According to HSE06, BeZrN₂ (space group Pnma) has a theoretical smallest valence-to-conduction band separation at the same k-point of 3.04 eV.
According to r²SCAN, Cs₅MnO₄ (space group P1̄) has a density of 4.85 g/cm3, an E_hull (compound itself excluded from the hull) of 66 meV per atom and an atomization energy per atom of 3.24 eV per atom.